Calculated properties

* low quartz (SiO2), Ir_i, charge +1, spin 1, about C2 symmetry, nucleus: O with 2 Si at 1.62 to 1.64 Å, 2.58 Å from the atom with the most spin, mean of 2 alike: HSE06 hybrid DFT principal ¹⁷O hyperfine value (smallest in size) -24.7 MHz, principal ¹⁷O hyperfine value (middle in size) -24.7 MHz, principal ¹⁷O hyperfine value (largest in size) -35.7 MHz, core-polarization part of the isotropic ¹⁷O hyperfine coupling 2.23 MHz